Task: estimate the HSE06 result for ordered LaAgAl0.5In0.5Ga2 in #25.
Answer: calculated energy band gap 0.0 eV

Q: What does r2SCAN+rVV10+SOC give for Ta3Ti3WIr5 intermetallic in #35?
A: The calculated energy band gap is 0.0 eV.

Task: estimate the HSE06 result for indium monobismuthide in #136.
Answer: calculated energy band gap 0.0 eV

Task: estimate the PBEsol+SOC result for the neptunium silicide NpSi3 in #123 (biaxial ε∥ = +2.4%, (001) plane).
Answer: calculated energy band gap 0.0 eV

Task: estimate the HSE06 result for ZnRuLaSr3O8 in #38 ((100)-plane biaxial strain: +1.6%, cell clamped out of plane).
Answer: calculated energy band gap 2.5 eV

Q: What does HSE06 give for Sn7S5SeTe in #160 (with the lattice vectors of Pb7S5SeTe)?
A: The calculated energy band gap is 0.5 eV.

Q: What does HSE06 give for UFeS3 in Cmcm (+2.4% uniaxial strain along [001]) (remark: doubtful: it relaxed to a cell whose proportions differ from the given one's by over 8%)?
A: The calculated energy band gap is 1.7 eV.

Q: What does r2SCAN give for the scandium manganese silver carbide Sc2MnAgC in #123?
A: The calculated energy band gap is 0.0 eV.

Q: What does r2SCAN give for Rh4Co4Hg4Al3Ga in P-43m (at 6 GPa)?
A: The calculated energy band gap is 0.0 eV.

Task: estimate the HSEsol result for L10 CuAu.
Answer: calculated energy band gap 0.0 eV

Task: estimate the r2SCAN result for the strontium thallium oxide SrTlO3 in #221.
Answer: calculated energy band gap 0.0 eV

Q: What does BEEF-vdW give for ordered Hg0.5Zn0.5Se in #8 (-1.5% [11-20] uniaxial strain)?
A: The calculated energy band gap is 0.0 eV.

Q: What does PBEsol+DMFT give for Ag3CuRu2 intermetallic in #38 (biaxial ε∥ = +1.5%, (001) plane)?
A: The calculated energy band gap is 0.0 eV.

Q: What does sX-LDA give for KTlCa2Br6 in R3?
A: The calculated energy band gap is 4.6 eV.

Task: estimate the vdW-DF2 result for FeNbF6 in Fm-3m (spins ferromagnetic).
Answer: calculated energy band gap 0.0 eV

Task: estimate the GW (G0W0 from PBEsol) result for indium(III) fluoride in #167.
Answer: calculated energy band gap 7.6 eV
Experiment gives InF3 (R-3c) a band gap of 8.2 eV.